DFT results

crystal & system & method & remark & ω$_{max}$ of H (harmonic) [cm-1] & net atomic charge of H from Bader analysis [e] \\
\hline
interstitial H in amorphous Al-Sn-Zn oxide (Al:Sn:Zn = 1:2:4) & charge -1, with H bonded to Zn at 1.66 Å, Zn at 1.73 Å, and 2.58 Å from the nearest O & r²SCAN & a learned potential made the glass; this method's wavenumbers just missed their lab check & 1630 & -0.46 \\
substitutional hydrogen on an oxygen site, H_O, in amorphous indium tin zinc oxide (In:Sn:Zn = 4:1:1) & total charge -1, r(H–In)₁ = 1.74 Å, r(H–In)₂ = 2.44 Å, r(H···O) = 2.53 Å to the nearest O & r²SCAN & a learned potential made the glass; this method's wavenumbers just missed their lab check & 1633 & -0.37 \\
substitutional hydrogen on an oxygen site, H_O, in amorphous gallium tin zinc oxide (Ga:Sn:Zn = 1:2:4) & q = +1, H–Ga = 1.59 Å, H–Zn = 1.89 Å, nearest O at 2.46 Å from H & r²SCAN & a learned potential made the glass; this method's wavenumbers just missed their lab check & 1884 & -0.45 \\
H-occupied O vacancy in amorphous In-Ge oxide with In:Ge = 5:1 & total charge -1, r(H–In)₁ = 1.84 Å, r(H–In)₂ = 2.06 Å, r(H···O) = 2.67 Å to the nearest O & r²SCAN & a learned potential made the glass; this method's wavenumbers just missed their lab check & 1359 & -0.47 \\